Simulation summary

diffusion of the interstitial H along the coincidence interface of Al3Sc(111) with Ti-terminated TiN(111) (1:4 heterointerface supercell, azimuthal angle 0°, misfit strain of -3.4% and -3.4% accommodated in TiN) was studied in r²SCAN (remark: this method missed its lab check; an idealized interface), where its point-defect segregation energy from bulk Al₃Sc (negative if exothermic) equals -1.42 eV. diffusion of the Sc vacancy along the coincidence interface of Al3Sc(111) with O-terminated α-quartz SiO2(0001) (3:4 heterointerface supercell, azimuthal angle 30°, misfit strain of 1.7% and 1.7% accommodated in SiO₂) was studied in GGA-PBEsol (remark: the same calculation in r2SCAN missed its lab check; an idealized interface; a lower structure may exist), where its point-defect segregation energy from bulk Al₃Sc (negative if exothermic) equals -1.17 eV. diffusion of the Al self-interstitial along the coincidence interface of Al3Sc(111) with N-terminated WC-type TaN(0001) (matched at 1:4 surface cells, rotated by 0°, TaN strained by -1.6% and -1.6%) was studied in RPBE (remark: the same calculation in r2SCAN missed its lab check; an idealized interface), where its point-defect segregation energy from bulk Al₃Sc (negative if exothermic) equals -0.57 eV. diffusion of the Al vacancy along the coincidence interface of Al3Sc(111) with Ru(0001) (near-coincidence match 3:13, rotated through 16.1°, Ru layer strained in plane by 2.7% and 2.7%) was studied in GGA-PBEsol (remark: the same calculation in r2SCAN missed its lab check; an idealized interface), where its point-defect segregation energy from bulk Al₃Sc (negative if exothermic) equals -0.01 eV. diffusion of the Sc vacancy along the Σ11 (113)[1-10] symmetric tilt grain boundary in L12 Al3Sc was studied in r²SCAN (remark: not checked against measurements), where its point-defect segregation energy from bulk Al₃Sc (negative if exothermic) equals -0.63 eV.